Computed values

We ran r2SCAN on the Li-Ca-La compound Li12Ca4La (P-6m2, No. 187) and found that its density ρ is 1.35 g/cm^3, its formation energy ΔE_cp relative to the most competing phases is 58 meV atom⁻¹, its cohesive energy of the solid is 1.79 eV atom⁻¹ and its total DOS at the Fermi energy is 0.68 per eV per atom.
When lithium zirconium iodide (Li2ZrI6) (P-31m, No. 162) is calculated with r2SCAN+rVV10, the density ρ is 4.82 g/cm^3 and the cohesive energy of the solid is 3.15 eV atom⁻¹.